First-principles data

compound & system & method & remark & initial-state adsorption energy E$_{ad}$ (negative for binding) [eV] \\
\hline
amorphous Si$_{2}$N$_{2}$O surface with 1.7 NH$_{2}$/nm², 3.4 OH/nm² and 3.4 NH/nm² & etch step (*NH)2(*O)SiF + HCl(g) → (*NH)(*O)SiClF + *NH2 (HCl breaking the Si-N back bond), at the Si that starts bonded to F at 1.59, O at 1.64, N at 1.69 and N at 1.71 Å, whose 1.71 Å bond breaks, 1.18 nm² cell & HSE06-D3(BJ)//r2SCAN+rVV10 & not checked against measurements; a proton is already shared or passed in the adsorbed state; one patch of a glass that a learned potential made; one site of one small amorphous model; the surface is metastable, as it has a lower form & -0.91 \\